* In₂VTe₄ (P-3m1, No. 164): HSE calculated least direct gap 1.13 eV, calculated band gap with spin-orbit coupling 1.12 eV
* BiSc₂O₅ (Pc, No. 7): r2SCAN+rVV10 calculated least direct gap 0.63 eV
* MgSe (Fm-3m, No. 225): HSE calculated least direct gap 3.31 eV, calculated band gap with spin-orbit coupling 3.20 eV; vs experiment: MgSe (zinc blende, F-43m): band gap 4.05 eV (300 K)
* Ca₂SnI₃ (P-3m1, No. 164): HSE calculated least direct gap 1.56 eV, calculated band gap with spin-orbit coupling 1.01 eV